DFT results

Formula, Symmetry, System, Method, Remark, Result
"MFM capacitor at V = 0 (film: Pca21 Hf₀.₅Zr₀.₅O₂ (111), both electrodes: Ru (0001))", -, "6 cation planes thick, ordered alloy, hcp Ru strained to fit the film, abrupt single-domain model, polarization counted from cubic fluorite, with W in place of all the outermost cations and 1 O added for each outermost cation at its top interface, polarized away from the top interface", PBEsol on r2SCAN+rVV10 geometries, the same calculation in HSE06 missed its lab check; the film became distorted at an interface, electron barrier (interface that the polarization points away from) 1.51 eV; electron barrier (interface that the polarization points toward) 1.71 eV; hole barrier (interface that the polarization points away from) 2.45 eV; hole barrier (interface that the polarization points toward) 2.25 eV
amorphous InGaZnO₄ cooled from the melt at 3 K/ps, -, "O atom (bonded to 3 In and 1 Ga at 1.94 to 2.34 Å), quenched structure 4, no defects", r2SCAN meta-GGA, such values missed their lab check; a learned potential made the glass, quadrupole coupling C_Q of ¹⁷O 2.49 MHz; field-gradient asymmetry η 0.46
bare Mo(110), -, "surface Mo atom (bonded to H and 10 Mo; level with the adsorbate-free surface's top heavy atom; one of 2 alike) beside the adsorbed product of the step SiH4 → SiH3* + H*, coverage 0.89 per nm²", r2SCAN ΔSCF on r2SCAN+rVV10 geometries, "its lab check passed, but had no case like this; the product may have lower forms", "core-level Mo 3d5/2 binding energy (from the Fermi level, calibrated to one measured line) 227.73 eV; core-level Mo 3d5/2 binding-energy shift (relative to the substrate's own line) -0.17 eV; initial-state part of the Mo 3d5/2 shift (relative to the substrate's own line) -0.03 eV; final-state (screening) part of the Mo 3d5/2 shift (relative to the substrate's own line) -0.14 eV"
the gas-phase dissociative ionization e⁻ + Ru(EtCp) → Ru + EtCp⁺ + 2 e⁻, -, -, PBE0-D3(BJ)//ωB97X-D3(BJ), not checked against measurements; an atom's spin-orbit lowering may be too small; a ground state's spin is unsure, thermochemical threshold energy at 0 K 10.86 eV
Ni ad-cluster of 6 atoms on Ag(111), -, no chemical reaction with the support, RPBE, the same calculation in r2SCAN+rVV10 missed its lab check; the program warned about an electronic state, energy of the heaped or upright form less the flat-lying form 0.01 eV
"W native oxide, modeled as a-WO₃ with 4.1 OH/nm²", -, "reaction MoCl5 → MoCl4* + Cl* at a full inhibitor layer of (dimethylamino)trimethylsilane (bound by SiMe3(NMe2) + H* → SiC3H9* + C2H7N; 2.7 per nm²), 1.46 nm² surface unit cell, gas-phase pressure of 10 Pa", transition-state theory on rev-vdW-DF2//r2SCAN+rVV10, "not checked against measurements; a higher saddle may lie on the way; a surface atom is drawn up, over an unknown barrier; an unconfirmed saddle; one patch of a glass that a learned potential made; with estimated vibrations", log10 of the reverse rate constant in s⁻¹ (400 °C) 4.9
"H-covered Si₀.₇₅Ge₀.₂₅(001)-2×1, coherently strained to Si (−1.0% in-plane strain)", -, "reaction H* + H* → H2(g) (recombinative desorption) at the two atoms of one dimer (Si-H and Ge-H), 2.36 nm² surface cell", r2SCAN+rVV10, this method missed its lab check on barriers; a higher saddle may lie on the way; one random arrangement of the alloy; other bonds change too; the surface rearranged as it relaxed, activation barrier 2.27 eV; reverse barrier (from the adsorbed products) 0.52 eV
amorphous indium-zinc oxide (5:1 In:Zn), -, "In atom (neighbours O at 2.14, 2.16, 2.17, 2.25, 2.25 and 2.29 Å; nearest metal In at 3.08 Å; 2.72 Å from the defect) at interstitial H (charge +1; as a hydroxyl; nearest metals In at 2.6 Å, In at 2.7 Å, In at 2.7 Å, In at 2.8 Å and In at 3.0 Å)", r2SCAN ΔSCF, "not checked against measurements; a learned potential made the glass; without the cell's charged background, about 0.2 eV higher per unit of positive charge", core-level In 3d binding-energy shift (relative to its element's mean in the defect-free film) 0.36 eV
gas-phase reaction Hf(nPr)(NMe2)3 → HfH(NMe2)3 + propene, -, -, ωB97M-V//PBE0-D3(BJ), not checked against measurements, reaction enthalpy at 298 K 106.6 kJ/mol; Gibbs energy of reaction at 298 K and 1 bar 56 kJ/mol; Gibbs energy of reaction at 500 K and 1 bar 20 kJ/mol; Gibbs energy of reaction at 700 K and 1 bar -16 kJ/mol
RuSi, Pm3̄m, "unsupported 0.42-nm-thick nanosheet with (111) faces, made, thickness 5 atomic layers, two Si-terminated surfaces, T = 300 K, I ∥ [101̄]", PBEsol on rescaled r2SCAN geometries, not checked against measurements, ballistic conductance per width (Fermi level shifted by -0.2 eV) 3.91 G₀/nm; ballistic conductance per width (Fermi level shifted by -0.1 eV) 4.18 G₀/nm; ballistic conductance per width (Fermi level shifted by +0.1 eV) 5.09 G₀/nm; ballistic conductance per width (Fermi level shifted by +0.2 eV) 3.95 G₀/nm
clean surface of amorphous HfO₂, -, "etch step *OH + *OH → *O + H2O(g) (H2O forming from OH and a neighbouring OH; once the site has reacted with 2 HF), 1.19 nm² surface cell", RPBE//r2SCAN+rVV10, not checked against measurements; one patch of a glass that a learned potential made; the initial surface may have a lower form, activation barrier 1.58 eV; reverse barrier (from the adsorbed products) 0.74 eV
SiH₄ adsorbed on bare wurtzite-phase ZnO(101̄0), -, molecularly adsorbed at 0.75 per nm², RPA+rSE@PBEsol//r2SCAN+rVV10, "not checked against measurements; at best metastable, as a reacted form is lower in r2SCAN+rVV10", adsorption energy (negative if bound) -0.47 eV
amorphous sp²-bonded BN, -, "reaction B-N + NH3 → B-NH2 + H-N of one molecule with one B-N bond, at one 1.51 Å bond picked for a low transition state and for a low product, with the attacked B bonded to 3 N, and the leaving N to 3 B at angles of 105° and 135° to the bond", rev-vdW-DF2 on r2SCAN+rVV10 geometries, not checked against measurements; the glass is a bond-switching model; the molecule is no longer intact at the start, energy of the molecule beside the bond before it reacts (relative to the free gas and the empty glass) -1.11 eV
isolated neutral Ga–Ru atom pair, -, "most stable electronic state found, E = 0 for the dissociated atoms", scalar-relativistic PBE0, not checked against measurements, interaction energy (0.3 Å apart) 8590.0 eV; interaction energy (0.35 Å apart) 5763.7 eV; interaction energy (0.4 Å apart) 3990.9 eV; interaction energy (0.45 Å apart) 2872.8 eV; interaction energy (0.5 Å apart) 2096.9 eV; interaction energy (0.6 Å apart) 1094.1 eV
α-quartz SiO₂, P3₂21, "(F_O–Hᵢ) defect complex, charge +1, spin 1/2, about C1 symmetry, nucleus: O with 2 Si at 1.61 to 1.62 Å, 2.27 Å from the atom with the most spin", r2SCAN on HSE06 geometries, this charge is never the stable one; in a test radical the isotropic part was over 25% off the all-electron value, isotropic ¹⁷O hyperfine coupling a -17.9 MHz; axial ¹⁷O hyperfine coupling b (A∥ = a + 2b) -6.20 MHz
a vacancy of Pt beside a vacancy of Se in free-standing monolayer 1T-PtSe2, -, -, HSE06 hybrid DFT, "the spin is unsure; may be a broken-symmetry spin state; such sites, shapes and spins missed their lab check", net spin moment (charge +2) 0.0 μB
breakdown of CH₃C(CH₂)O already adsorbed on copper (111) into CH₃CO* and CH₂*, -, -, harmonic transition-state theory on RPBE//rev-vdW-DF2, -, "log10 of the forward rate constant in s⁻¹ (200 °C) -3.3; log10 of the forward rate constant in s⁻¹ (300 °C) -0.4; log10 of the forward rate constant in s⁻¹ (400 °C) 1.6; log10 of the backward rate constant in s⁻¹ (300 °C, per site at unit coverages) 9.7"
Pd₂B, Pnnm, -, r2SCAN + SOC, not checked against measurements, "product ρλ of resistivity and mean free path (constant mean free path, along a) 13.1 ×10⁻¹⁶ Ω m²; product ρλ of resistivity and mean free path (constant mean free path, along b) 7.81 ×10⁻¹⁶ Ω m²; product ρλ of resistivity and mean free path (constant mean free path, along c) 22.3 ×10⁻¹⁶ Ω m²; product ρλ of resistivity and mean free path (constant mean free path, averaged over directions) 12.0 ×10⁻¹⁶ Ω m²"
OH-terminated amorphous TiO₂ (4.1 OH nm⁻²), -, "reaction Ru(PhEt)(Et-chd) → Ru(PhEt)* + Et-chd (Ru(PhEt)(Et-chd) = (1-ethyl-1,4-cyclohexadiene)(ethylbenzene)ruthenium), 1.46 nm² surface unit cell, gas-phase pressure of 10 Pa", transition-state theory on r2SCAN+rVV10, "this method missed its lab check on sticking probabilities; a higher saddle may lie on the way; a lower path may exist; an upper limit; its electronic state is in doubt; may be too low, as electrons probably enter the slab's coarsely sampled conduction band; one patch of a glass that a learned potential made", log10 of the reaction probability per collision (250 °C) -6.7
amorphous indium-gallium oxide (1:2 In:Ga), -, "Ga atom (neighbours O at 1.81, 1.84, 1.93 and 2.14 Å; H at 1.72 Å; nearest metal Ga at 2.78 Å; 1.72 Å from the defect) at an O vacancy holding one H (charge +1; as H on metal; the missing O was bonded to 4 Ga; nearest metals Ga at 1.8 Å, Ga at 2.0 Å, Ga at 2.2 Å, Ga at 2.2 Å and Ga at 3.3 Å)", LAK ΔSCF on r2SCAN geometries, "not checked against measurements; a learned potential made the glass; without the cell's charged background, about 0.2 eV higher per unit of positive charge", core-level Ga 2p binding-energy shift (relative to its element's mean in the defect-free film) -0.02 eV
SiBr₃CH₃ adspecies on the Si termination of TaSi₂(101̄2), -, -, r2SCAN+rVV10//rev-vdW-DF2, the same calculation in rev-vdW-DF2 missed its lab check on binding energies, harmonic free energy of adsorption at 10 Pa (200 °C) 0.77 eV; harmonic free energy of adsorption at 10 Pa (300 °C) 1.03 eV; harmonic free energy of adsorption at 10 Pa (400 °C) 1.28 eV
amorphous gallium-zinc oxide (1:2 Ga:Zn), -, "O atom (bonded to 3 Zn; 2.76 Å from the defect) at an O vacancy holding two H (charge 0; as two H on metals; the missing O was bonded to 1 Ga and 3 Zn; nearest metals Zn at 1.6 Å, Ga at 1.9 Å, Zn at 1.9 Å, Zn at 3.0 Å and Zn at 3.2 Å)", r2SCAN meta-GGA, such values missed their lab check; a learned potential made the glass, quadrupole coupling C_Q of ¹⁷O 4.79 MHz; field-gradient asymmetry η 0.48
As₂Se₃, C2/m, "Mg_As center, 4i Wyckoff site, 6 Se neighbours, mean distance 2.68 Å", DD-RSH-CAM, this method missed its lab check, highest stable charge 0.00 e; lowest stable charge -1 e
wurtzite InN, P6₃mc, Ru_In center, r2SCAN with HSE06 band edges, a lower state may be missing; a further charge may be stable; this method missed its lab check, lowest stable charge 1 e
clean Ru(0001) surface, -, "HfCl4 adsorbed on a full inhibitor layer of 1,3-dimethylimidazol-2-ylidene (bound by IMe → C5H7N2* + ½ H2; 3.8 per nm²), less one molecule per cell,, 1.57 nm² surface unit cell, gas-phase pressure of 10 Pa", transition-state theory on rev-vdW-DF2//r2SCAN+rVV10, not checked against measurements; with estimated vibrations, "log10 of the equilibrium fractional coverage by the intact molecule, ignoring reactions (250 °C) -4.5"
the intermediate in the aqueous cleavage of the Al-O bond of AlF2(H2O)-OAl(OH)2(H2O) (a cluster model of Al2O3) by HCl, -, "3 further explicit waters, etchant at 1 mol/L, its parts already together, a path on which the metal first binds the new group; at this point: with the bond whole and a new group other than water on the metal", B3LYP-D4/C-PCM, -, Al-O distance (bond to the leaving group) 1.928 Å; Al-Cl distance (new bond) 2.392 Å; angle between the new bond and the bond to the leaving group 85 degrees
amorphous InGaZnO_x (In/Ga/Zn molar ratio 1/2/1), -, "Ga atom (bonded to 6 O; to 5 O without the defect; 3.37 Å from the defect) at interstitial H (charge -1; as H on metal; nearest metals Zn at 1.7 Å, Ga at 1.9 Å, Ga at 2.5 Å, Ga at 2.8 Å and Zn at 3.1 Å)", HSE06 on r2SCAN geometries, such values missed their lab check; a learned potential made the glass; usually not the lowest form at this charge; includes a lasting rearrangement of the glass, quadrupole coupling C_Q of ⁷¹Ga -8.1 MHz
Al₅Mo, R3̄c, 0.2 at.% Mo-rich, r2SCAN + dilute-defect thermodynamics, this method missed its lab check on diffusion in compounds, "effective activation energy at 300 °C of diffusion by the Al vacancy, formation plus migration (along c) 1.29 eV; effective activation energy at 300 °C of diffusion by the Mo antisite-vacancy pair, formation plus migration (along c) 2.69 eV"
amorphous Si₃N₄ surface with 4.3 NH₂ and 4.3 NH groups per nm², -, "surface N atom (bonded to 2 H and Si, and to Zr of the adsorbate; 0.1 Å above the adsorbate-free surface's top heavy atom) beside intact adsorbed ZrCl4, at a coverage of 0.86/nm²", r2SCAN on r2SCAN+rVV10 geometries, "one small patch, and a learned potential made the glass; the surface is metastable, as it has a lower form", "Bader charge of N (ground state) -1.62 e; Bader charge of N (with the core hole, counting its charge) -1.47 e"
surface reaction Al(CH₃CH(CH₂)CH₃)2(ads) + CuI(ads) → Al(CH₃CH(CH₂)CH₃)2I(ads) + Cu(ads) on θ-CuAl₂(001) with Al termination, -, -, harmonic transition-state theory on r2SCAN+rVV10//rev-vdW-DF2, "the same calculation in rev-vdW-DF2 missed its lab check on barriers; the surface itself rearranges; the barrier may be too low, as DFT didn't follow the whole path", "log10 of the backward rate constant in s⁻¹ (300 °C, per site at unit coverages) 3.4"
gas-phase reaction Al(NMe2)(OiPr)2 → Al(OiPr)2 + NMe2, -, -, PBE0-D3(BJ), not checked against measurements, bond dissociation enthalpy at 298 K 365.6 kJ/mol; reaction entropy at 298 K and 1 bar 195 J/(mol K)
NiAl, Pm3̄m, "isolated [111] wire in vacuum, 1.27 nm in diameter,, Al₂₇Ni₂₇ per period, 54 atoms in total", RPBE on rescaled r2SCAN geometries, not checked against measurements, excess energy over the bulk crystal (0 K) 0.392 eV/atom; excess energy per nominal surface area (0 K) 1.65 J/m²